Pt5PbP (space group P4/mmm), +2.4% biaxial strain in the (110) plane by HSE06 -> DOS near E$_F$ (about ±0.2 eV) 0.257 states/eV per atom, total energy per atom referenced to zero strain 20.32 meV atom⁻¹, mean biaxial stress (tension positive) 7.916 GPa